Simulation summary

crystal & space group & system & functional & remark & τ$_{ideal}$/G \\
\hline
ZrO$_{2}$ & Pca2$_{1}$, #29 & polar orthorhombic, shortest axis b and longest a, shear system (001)[010], other five stress components relaxed & r²SCAN & this method missed its lab check & 0.086 \\